First-principles data

When P_{C} (next to 1 H) in ZnC4H2O4 in C2/c, monoclinic (x_P = 4.17%) is calculated with GGA-PBEsol, the lattice constant a is 7.136 Å, the lattice constant b is 6.594 Å, the lattice constant c is 13.53 Å, the mean distance from the doped site to its nearest neighbour is 1.423 Å and the change in volume per atom is 1.297 %.

When Sc4AlInN6 in Cmmm, orthorhombic is calculated with MS2, the hole mass (harmonic mean over directions) is 0.483 m_e.